## Na₂S₂O₃ in #14
r²SCAN results
VB1–VB2 splitting: 0.00 eV

## BaCeN₂ in #194
r²SCAN results
VB1–VB2 splitting: 0.42 eV

## La2Pt2O5 in P42/m
r²SCAN results
VB1–VB2 splitting: 0.02 eV

## Sb2O2(Se2O5)(SeO3)2 in Pc
r²SCAN results
VB1–VB2 splitting: 0.22 eV

## AlC₃NS₂Cl₅ in #2
r2SCAN+rVV10 results
VB1–VB2 splitting: 0.60 eV

## LiSr₂InBr₆ in #146
r2SCAN+rVV10 results
VB1–VB2 splitting: 1.44 eV

## Ag₂ScAlSe₄ in #31
r2SCAN+rVV10 results
VB1–VB2 splitting: 0.02 eV

## C₁₃H₂₂SSi₂ in #2
r2SCAN+rVV10 results
VB1–VB2 splitting: 0.20 eV

## Na15SnGe8P in Cmcm
r²SCAN results
VB1–VB2 splitting: 0.52 eV

## SrAgScTe3 in P21/m
r2SCAN+rVV10 results
VB1–VB2 splitting: 0.09 eV

## C₁₇H₁₅ClO in #2
r2SCAN+rVV10 results
VB1–VB2 splitting: 0.19 eV

## Rb₂NaLiTe₂ in #72
r2SCAN+rVV10 results
VB1–VB2 splitting: 0.00 eV

## KZn₂(HPO₄)(PO₄) in #2
r²SCAN results
VB1–VB2 splitting: 0.01 eV

## MgSeF₆ in #14
r²SCAN results
VB1–VB2 splitting: 0.00 eV

## SiP2O7 in P63/m
r²SCAN results
VB1–VB2 splitting: 0.00 eV

## Rb₃YF₆ in #139
r²SCAN results
VB1–VB2 splitting: 0.00 eV

## C₂₃H₁₆O in #2
r2SCAN+rVV10 results
VB1–VB2 splitting: 0.01 eV

## C₆H₅ClN₆ in #7
r2SCAN+rVV10 results
VB1–VB2 splitting: 0.00 eV

## C₁₁H₁₂N₂OS in #2
r2SCAN+rVV10 results
VB1–VB2 splitting: 0.04 eV

## BaSrLaBiO6 in P222
r²SCAN results
VB1–VB2 splitting: 0.00 eV

## Tl3PO4 in P63
r²SCAN results
VB1–VB2 splitting: 0.00 eV

## DyYO₂(CN₂) in #156
r²SCAN results
VB1–VB2 splitting: 0.00 eV

## Tl₆PoO₆ in #148
r²SCAN results
VB1–VB2 splitting: 0.00 eV

## NaTl₂RhCl₆ in #225
r2SCAN+rVV10 results
VB1–VB2 splitting: 0.00 eV